Crystal & Space group & Method & Result & experiment \\
\hline
RbGdTe2 & R-3m & DFT (PBE) & volumetric mass density 5.33 g/cm3; energy above the lowest-energy combination of other phases -134 meV/atom; E$_{coh}$ 3.74 eV per atom & - \\
In$_{3}$Au$_{2}$Mg$_{3}$ & P4/mmm & DFT (PBE) & volumetric mass density 7.69 g/cm3; energy above the lowest-energy combination of other phases 13 meV/atom; E$_{coh}$ 2.52 eV per atom; DOS at the Fermi level 0.36 per eV per atom & - \\
SnNF & P4/nmm & r2SCAN meta-GGA & volumetric mass density 6.34 g/cm3 & - \\
AcPbN & C2/m & r²SCAN+rVV10 & volumetric mass density 9.88 g/cm3; energy above the lowest-energy combination of other phases 100 meV/atom; E$_{coh}$ 4.71 eV per atom; DOS at the Fermi level 0.22 per eV per atom & - \\
PdK$_{2}$I$_{2}$Br$_{4}$ & Imm2 & r2SCAN meta-GGA & volumetric mass density 4.15 g/cm3; energy above the lowest-energy combination of other phases 34 meV/atom; E$_{coh}$ 2.53 eV per atom & - \\
K5AuP2 & P63/mmc & r²SCAN+rVV10 & volumetric mass density 2.98 g/cm3; energy above the lowest-energy combination of other phases -20 meV/atom; E$_{coh}$ 2.43 eV per atom & - \\
calcium azide & Fddd & r2SCAN meta-GGA & volumetric mass density 2.24 g/cm3; energy above the lowest-energy combination of other phases 76 meV/atom; E$_{coh}$ 4.60 eV per atom & density 2.2 g/cm³ \\
potassium hexafluoroiridate(IV) & P$\bar{3}$m1 & DFT (PBE) & volumetric mass density 4.44 g/cm3; energy above the lowest-energy combination of other phases -76 meV/atom; E$_{coh}$ 3.97 eV per atom; DOS at the Fermi level 1.20 per eV per atom & - \\